Calculated properties

When V4C3N [R-3m] is calculated with r2SCAN, the ρ_calc is 5.98 g/cm³, the signed distance to the hull of all other phases (positive above) is 122 meV atom⁻¹, the cohesive energy per atom is 6.46 eV per atom and the density of states at the Fermi level is 0.50 per eV per atom.

We ran r2SCAN on Al4NiFe4Mn [R3m] and found that its ρ_calc is 5.90 g/cm³, its signed distance to the hull of all other phases (positive above) is 69 meV atom⁻¹, its cohesive energy per atom is 4.36 eV per atom and its density of states at the Fermi level is 0.66 per eV per atom.

We ran r2SCAN+rVV10 on RuTeS [Pbca] and found that its ρ_calc is 7.73 g/cm³, its signed distance to the hull of all other phases (positive above) is 63 meV atom⁻¹ and its cohesive energy per atom is 4.60 eV per atom.

When ScTeO4H [P2_1/m] is calculated with vdW-DF-cx, the ρ_calc is 4.30 g/cm³ and the signed distance to the hull of all other phases (positive above) is 43 meV atom⁻¹.

When Ti15TeO32 [Cm] is calculated with r2SCAN, the ρ_calc is 4.41 g/cm³, the signed distance to the hull of all other phases (positive above) is 38 meV atom⁻¹ and the cohesive energy per atom is 6.55 eV per atom.

We ran r2SCAN on Ir2FeLa2 [Cmce] and found that its ρ_calc is 10.96 g/cm³, its cohesive energy per atom is 5.96 eV per atom and its density of states at the Fermi level is 0.685 per eV per atom.

When Be2MgF6 [C2/c] is calculated with r2SCAN, the ρ_calc is 2.33 g/cm³, the signed distance to the hull of all other phases (positive above) is 60 meV atom⁻¹ and the cohesive energy per atom is 5.17 eV per atom.

We ran r2SCAN on Ga10Zn5Ge5As4P16 [I-4] and found that its ρ_calc is 4.41 g/cm³, its signed distance to the hull of all other phases (positive above) is 5 meV atom⁻¹ and its cohesive energy per atom is 3.41 eV per atom.

When strontium arsenate [R-3m] is calculated with r2SCAN, the ρ_calc is 4.96 g/cm³ and the cohesive energy per atom is 5.12 eV per atom.

We ran r2SCAN on AlScLu [P4mm] and found that its ρ_calc is 6.04 g/cm³, its signed distance to the hull of all other phases (positive above) is 57 meV atom⁻¹, its cohesive energy per atom is 4.28 eV per atom and its density of states at the Fermi level is 0.49 per eV per atom.

When AlFe2 [P-3m1] is calculated with r2SCAN, the ρ_calc is 6.26 g/cm³, the cohesive energy per atom is 4.44 eV per atom and the density of states at the Fermi level is 0.923 per eV per atom.

We ran r2SCAN on Ta15C13 [C2/m] and found that its ρ_calc is 14.43 g/cm³, its signed distance to the hull of all other phases (positive above) is 3 meV atom⁻¹, its cohesive energy per atom is 8.51 eV per atom and its density of states at the Fermi level is 0.26 per eV per atom.

When RbGa4O4H3F8 [P1] (NSP calculation) is calculated with r2SCAN, the ρ_calc is 3.70 g/cm³ and the cohesive energy per atom is 4.20 eV per atom.

When RuCoCaSi2 [P4/nmm] is calculated with r2SCAN, the ρ_calc is 5.32 g/cm³, the signed distance to the hull of all other phases (positive above) is 43 meV atom⁻¹, the cohesive energy per atom is 5.11 eV per atom and the density of states at the Fermi level is 0.56 per eV per atom.

When In2ThI6 [P21/c] is calculated with r2SCAN+rVV10, the ρ_calc is 5.29 g/cm³, the signed distance to the hull of all other phases (positive above) is -3 meV atom⁻¹ and the cohesive energy per atom is 3.25 eV per atom.

When Ni6GeB2 [Immm] is calculated with r2SCAN, the ρ_calc is 8.53 g/cm³, the signed distance to the hull of all other phases (positive above) is 45 meV atom⁻¹, the cohesive energy per atom is 5.15 eV per atom and the density of states at the Fermi level is 0.55 per eV per atom.